Simulation summary

When the (0001) surface of ilmenite NiTiO3 (space group R-3) (18.4 Å film) is calculated with PBEsol+U, the E_vac − E_VBM is 7.8 eV.

When a sheet of WMoTe4 is calculated with PBEsol, the N(E) within ~0.4 eV of EF is 0.259 states/eV per atom.

We ran PBE on a substitutional silicon impurity in Ag (1 of 27 replaced) and found that its length of lattice vector a is 4.139 Å, its ⟨dNN⟩ (dopant site, 12-fold coordination) is 2.905 Å and its change in cell volume per atom is -0.487 %.

When copper replacing silver in L12 Ag3In (1 of 24 replaced) is calculated with PBEsol, the substitutional energy is 0.3 eV.

We ran revPBE on a (010) slab of m-HfO2 (10.4 Å thick layer) and found that its calculated energy band gap is 2.2 eV. In experiments on bulk HfO2 (monoclinic, P21/c), the band gap is 5.7 eV.

We ran PBEsol on a thin (110)-oriented layer of CoFe (thickness t ≈ 10 Å) and found that its total magnetic moment per atom is 2.2 μB per atom.

We ran PBE on the neutral fluorine self-interstitial in GaF3 (space group R-3c) (32-atom cell, F-rich growth conditions) (remark: doubtful: it includes the strain energy of another functional's geometry) and found that its E_f is 1.9 eV.

When HfPbSi4N8 (space group P1) is calculated with PBE, the bulk modulus B0 is 149 GPa.

When an ultrathin sheet of ordered In0.5Ga0.5Se (space group R3m) (layer count 1) is calculated with rVV10 (remark: doubtful), the EA is 4.7 eV.

When bromine replacing tellurium (next to 3 Hf) in Hf2TiSe4Te2 (space group P3m1) (with 25% bromine) is calculated with r2SCAN+D3(BJ), the length of lattice vector a is 3.719 Å, the c-axis lattice parameter is 19.04 Å, the ⟨dNN⟩ (dopant site, 3-fold coordination) is 2.764 Å and the change in cell volume per atom is -2.163 %.

We ran PBEsol on a neutral O interstitial in L12 Pt3Pb (space group Pm-3m) (32-atom cell, Pb-rich) and found that its E_f is 1.3 eV.

We ran HSE06@PBE on an ultrathin sheet of MoSeTe (remark: doubtful) and found that its EA is 3.7 eV.

When a neutral germanium-site vacancy (site 1 of 6) in ordered Sn0.25Si0.25Ge0.5 (space group Pm) (24-site supercell, all Δμ = 0 relative to the elemental phases) is calculated with PW91 (remark: doubtful: it includes the strain energy of another functional's geometry), the E_f is 0.8 eV.

When alpha-CsCl (space group Pm-3m) is calculated with revPBE, the conduction-band effective mass is 0.44 m₀.

We ran LDA on a (10-10) slab of Ti3CN2 (space group P-3m1) (5.2 Å thick layer) and found that its electron work function is 4.1 eV.

When a (001) slab of galena (PbS) (8.9 Å thick layer) is calculated with HSE06, the calculated smallest direct gap is 1.428 eV. As measured, bulk PbS (rocksalt, Fm-3m) has a smallest direct gap of 0.41 eV (300 K).